First-principles data

When orthorhombic Pt4RhFe3 [Pmma] is calculated with r2SCAN + spin-orbit coupling, the MAE per unit volume is 4.99 MJ/m³, the MAE is 1.2 meV per magnetic atom, the anisotropy field B_a is 10 T, the dimensionless magnetic hardness (κ) is 2.09, the upper bound on (BH)_max is 287 kJ/m³ and the spin-only saturation magnetization μ₀M_s is 1.20 T.
We ran r2SCAN+rVV10 shifted to the HSE06 gap on monoclinic C5H10N2O6 [P21] and found that its n (λ = 589 nm, E at 18° to a) is 1.50, its RI at 589 nm (along b) is 1.59 and its 589 nm refractive index for polarization 22° off the c-axis is 1.68.
We ran DFT-r2SCAN on trigonal Ga2In2Au4Sr3 [P-3m1] and found that its lightness in the CIE L*a*b* color space is 81, its CIELAB a* (+ red, − green) is 5, its b* is 2 and its C* is 5.
When hexagonal Sn6Sr2Ba [P6/mmm] is calculated with DFT-r2SCAN, the average QTAIM atomic volume of Ba is 29.7 Å^3, the average QTAIM atomic volume of Sr is 22.6 Å^3 and the average QTAIM atomic volume of Sn is 38.7 Å^3.